Computed values

r2SCAN predicts that AgCu3Ga8V2Zr2 [Fmm2, no. 42] (remark: doubtful: the cells may be in different spin or electronic states, so their differences needn't come from the stated change) has a density of states within about 0.4 eV of the Fermi energy of 0.544 states/eV per atom and a ΔE_mix vs. P4mm ZrVCu2Ga4 and P4mm ZrVAg2Ga4 of 24.52 meV atom⁻¹.
HSE06 gives the (001) face of foordite (Nb2O6Sn) (film 5.6 angstroms in thickness) (remark: doubtful: the cells may differ in a second way, such as a distortion that only some of them made, so their differences needn't come from the stated change) an E_vac − E_CBM of 3.53 eV.
PBEsol predicts that nickel substituting for tin (NiSn) in RhSn2 [I4/mcm, no. 140] (1-in-16 replacement) has a density of states within about 0.4 eV of the Fermi energy of 0.483 states/eV per atom.
HLE16 gives a Bi2F8Fe(010) slab [C2/m, no. 12] (film 11.0 angstroms in thickness) a max. atomic spin moment ms of 3.738 Bohr magnetons.
PBEsol predicts that a niobium substitutional (NbAu) in bcc Au (1-in-32 replacement) has a density of states within about 0.4 eV of the Fermi energy of 0.333 states/eV per atom.
HSE06 gives iodine substituting for selenium (ISe) (site 1 of 3) in Rb2SSb2Se3 [P1, no. 1] (1-in-12 replacement) a substitution energy of 0.28 eV.
r2SCAN predicts that Y5PtAu4 [P4/mmm] has a density of states within about 0.2 eV of the Fermi energy of 0.556 states/eV per atom.
PBEsol predicts that a Br2Cl4OsRb2(100) slab [I4/mmm, no. 139] (film 10.7 angstroms in thickness) has a specific surface energy of 0.11 J/m2.
r2SCAN gives antimony substituting for arsenic (SbAs) in As2BaHfO8 [P-3, no. 147] (1-in-6 replacement) an a of 5.355 Å, a cell length c of 7.637 Å, an average nearest-neighbor distance at the 4-coordinate dopant site of 1.873 Å and a change in average atomic volume of 2.308 %.
SCAN+rVV10 gives an orthorhombic In2O12W3(100) slab (film 13.5 angstroms in thickness) (remark: doubtful: it includes the strain energy of another functional's geometry) a specific surface energy of 0.46 J/m2.
PBEsol predicts that a neutral Bi-on-Y antisite in LaYBiTe [R3m] (52-atom cell) has a density of states within about 0.4 eV of the Fermi energy of 0.460 states/eV per atom.
r2SCAN+D3(BJ) gives Hf2PtS8Ti [P2/m, no. 10] a reciprocal of the direction-averaged inverse hole effective mass of 0.862 m_0 and a median of the optical transition energies of 3.354 eV.
MACE-MPA-0 (machine-learned potential) gives CuNiRhZn [F-43m, no. 216] a formation energy from the elements of -0.12 eV per atom.
HSE06 gives silicon substituting for tin (SiSn) (site 4 of 4) in Au5Cu3Sn8 [P-3m1, no. 164] (1-in-24 replacement) (remark: doubtful: it includes the strain energy of another functional's geometry) a substitution energy of 0.90 eV.
r2SCAN+D3(BJ)-ATM gives B substituting for Zn (site 1 of 2) in β-ZnP2 [P21/c] (1 in 8) (remark: doubtful: the k-mesh, or the interpolation on it, may be too coarse) a total spin magnetic moment of the cell of 0.242 Bohr magnetons and a max. atomic spin moment ms of 0.045 Bohr magnetons.
SCAN+rVV10 gives HfTa2Si2 [P4/mbm] a formation energy from the elements of -0.64 eV per atom.
PBEsol gives a PdV(110) slab [Pnma, no. 62] (film 5.9 angstroms in thickness) a magnetic moment per atom of 0.41 μB per atom.
MGGAC predicts that zirconium substituting for calcium (ZrCa) (site 1 of 3) in ordered Sr0.25Ca0.75Mg [P4/mmm, no. 123] (doped with 16.7% zirconium) has a density of states within about 0.4 eV of the Fermi energy of 0.708 states/eV per atom.
r2SCAN+rVV10 gives a nanosheet of F2O2W [Cc, no. 9] (N = 2 layers) a cleavage energy Ecl of 0.43 J/m2.
r2SCAN gives neutral antisite cadmium on the zinc sublattice (CdZn) (site 1 of 5) in CdMgO7Zn5 [R3m, no. 160] (vs. pure elements, 42 atoms/cell) an E_form of 1.08 eV.
r2SCAN predicts that the (11-20) surface of PbAl2ZrO6 [P-3m1] (5.2 Å film) has an E_vac − E_CBM of 2.73 eV.
vdW-DF2 predicts that a NiScTi(001) slab [Pnma, no. 62] (film 3.7 angstroms in thickness) has a density of states within about 0.2 eV of the Fermi energy of 1.616 states/eV per atom.
PBEsol gives Co2Ni3Pd2 [Imm2, no. 44] a density of states within about 0.2 eV of the Fermi energy of 1.104 states/eV per atom, a spin polarization near EF of -73.74 %, a G_VRH of 98.25 GPa, an isotropic Young's modulus in the Voigt–Reuss–Hill (VRH) scheme of 256.4 GPa, a max. atomic spin moment ms of 1.885 Bohr magnetons and a VRH Poisson's ratio of 0.305.
PBEsol+D3(BJ) gives a Ge3Pu(111) slab [Pm-3m, no. 221] (film 9.7 angstroms in thickness) (remark: not the ground state) a computed band gap Eg of 0.00 eV.